First-principles data

trigonal Pb2CdBeTe4 (P3m1, trigonal)
functional: r2SCAN
CBM effective mass: 0.58 m_e

palladium, -1.5% biaxial strain in the (111) plane
functional: vdW-DF3-opt1
density of states within about 0.2 eV of the Fermi energy: 2.205 states/eV per atom
Fermi-surface average of vF: 2.950 10⁵ m/s